Calculated properties

| Formula | Symmetry | Case | Theory | Volume per atom [Å^3/atom] |
|---|---|---|---|---|
| tetragonal K3AuI2 | I4/mmm | - | r2SCAN+D3(BJ) | 41.0 |
| TaVMo2 | Cmmm | - | HSE06 | 15.4 |
| Ba2MgP2 | Cmc21 | - | PET-MAD-S 1.6+D3(BJ) (machine-learned potential) | 30.0 |
| tetragonal Ga4AsSb3 | I-42m | - | PBEsol | 27.0 |
| monoclinic SnTiTe4 | P2/m | P = 1.5 GPa | rVV10 | 30.0 |
| tetragonal CuSc3N2S2 | P-4m2 | - | HISS | 16.8 |
| K2GeBr4 | C2/m | +1% biaxial strain in the (001) plane | BEEF-vdW | 34.6 |
| Ta6Te3S | Amm2 | -1% uniaxial strain along [010] | HSE06+D3(BJ) | 19.7 |